Ba2PdSi3 (space group Fmmm); r2SCAN; real part of the dielectric constant at a wavelength of 633 nm: 2.2; absorptive part ε2 of the complex permittivity for 633 nm light: 6.6
Ba2RhPt3Sn4 intermetallic (space group P-4m2, tetragonal); r2SCAN; maximum ρλ over the transport axes: 48.9 ×10⁻¹⁶ Ω m²
rubidium strontium chloride (Rb4SrCl6) (space group R-3c, rhombohedral); r²SCAN+rVV10 shifted to the HSE06 gap; no(589 nm): 1.60; refractive index along the c axis at 589 nm: 1.61
RuIrZn6 intermetallic (space group Pmm2, orthorhombic); r2SCAN; avg. Bader vol. (Ru): 17.6 Å³; avg. Bader vol. (Ir): 19.9 Å³; avg. Bader vol. (Zn): 11.8 Å³
defect stannite ZnGa2Se4; r2SCAN; E_f: -0.76 eV atom⁻¹
vanadium palladium nitride (V2PdN) (space group R3m, rhombohedral); r2SCAN; 400–700 nm absorption cross section per volume of a sphere in water in the small-particle limit: 12 μm²/μm³; 700–1350 nm absorption cross section per volume of a sphere in water in the small-particle limit: 3.3 μm²/μm³
CrCm2SbO7 (space group Imma, orthorhombic); r²SCAN+U; 3d orbital population per Cr atom (occupied states): 4.0; occupied Cr 3d band center relative to the valence band maximum: -2.53 eV; number of electrons in occupied 6d states per curium atom: 1.1; centre of the filled Cm 6d band with respect to the valence band maximum: -4.43 eV; number of electrons in occupied 5f states per curium atom: 7.1; centre of the filled Cm 5f band with respect to the valence band maximum: -1.89 eV
Sr3GeN (space group Pm-3m, cubic); r²SCAN+rVV10; D(EF): 0.78 per eV per atom
Ba4SiSb4 (space group P42/nmc, tetragonal); r²SCAN+rVV10; theoretical smallest direct gap: 0.27 eV; theoretical E_gap with SO coupling: 0.12 eV
manganese aluminum silicide (MnAl6Si2) (space group P-62m, hexagonal); r2SCAN; Fermi-level DOS projected onto Mn 3d orbitals (per eV per Mn atom): 0.82; Fermi-level DOS projected onto Al 3p orbitals (per eV per Al atom): 0.12; Fermi-level DOS projected onto Si 3p orbitals (per eV per Si atom): 0.22
titanium niobium nickel silicide (TiNbNi2Si4) (space group P4mm, tetragonal); r2SCAN; 3p orbital population per Si atom (occupied states): 2.9; occupied Si 3p band center relative to the Fermi level: -3.90 eV
barium gold neptunium sulfide (Ba2AuNpS5) (space group Cmc21, orthorhombic); r²SCAN+rVV10; mean Bader charge on barium atoms: 1.48 e; mean Bader charge on gold atoms: 0.12 e; mean Bader charge on neptunium atoms: 2.01 e; mean Bader charge on sulfur atoms: -1.02 e